Ca$_{2}$IrC$_{2}$ (#164) by r2SCAN meta-GGA → bulk modulus 84 GPa
Ba2AuN (R-3m, #166) by r2SCAN+rVV10 → bulk modulus 43 GPa
La2NSeF (C2/m) by r2SCAN meta-GGA → bulk modulus 63 GPa
Zr$_{6}$CO$_{2}$N$_{3}$ (#12) by r2SCAN meta-GGA → bulk modulus 230 GPa
double perovskite strontium yttrium ruthenate by r2SCAN meta-GGA → bulk modulus 150 GPa
MgPdPt$_{2}$O$_{6}$ (#65) by r2SCAN meta-GGA → bulk modulus 208 GPa
Ba8Rh3Se (R-3m) by r2SCAN+rVV10 → bulk modulus 13 GPa
YMgCu$_{2}$ (#194) by r2SCAN meta-GGA → bulk modulus 76 GPa
Ag2Au6Zn3 (C2/m) by r2SCAN meta-GGA → bulk modulus 130 GPa
NbVWMo (#216) by r2SCAN meta-GGA → bulk modulus 238 GPa
LaMo3(BO3)4 (R32) by r2SCAN+U → bulk modulus 166 GPa
AgSn$_{4}$Se$_{5}$ (#87) by r2SCAN+rVV10 → bulk modulus 60 GPa
C$_{2}$H$_{2}$N$_{10}$Rb$_{2}$ (#14) by r2SCAN+rVV10 → bulk modulus 24 GPa
Y3Pd2Al4 (C2/m) by r2SCAN meta-GGA → bulk modulus 86 GPa
YCu$_{2}$Ga$_{5}$ (#71) by r2SCAN meta-GGA → bulk modulus 94 GPa
RbTbS$_{2}$ (#166) by r2SCAN+rVV10 → bulk modulus 49 GPa
LaIr$_{2}$B$_{2}$C (#139) by r2SCAN meta-GGA → bulk modulus 227 GPa
Sr$_{3}$Al$_{2}$ZrO$_{8}$ (#164) by r2SCAN meta-GGA → bulk modulus 113 GPa
La$_{6}$Ge$_{2}$AsS$_{3}$ (#12) by r2SCAN+rVV10 → bulk modulus 71 GPa
Sr$_{3}$Pd$_{2}$Si$_{4}$ (#12) by r2SCAN meta-GGA → bulk modulus 71 GPa
BaCa(O$_{2}$)$_{2}$ (#2) by r2SCAN meta-GGA → bulk modulus 82 GPa
Sc$_{3}$Pd$_{2}$In$_{3}$ (#189) by r2SCAN meta-GGA → bulk modulus 93 GPa
Y$_{10}$Ga$_{3}$Bi$_{3}$ (#189) by r2SCAN meta-GGA → bulk modulus 63 GPa
Au5SnGe (P4/mmm) by r2SCAN meta-GGA → bulk modulus 106 GPa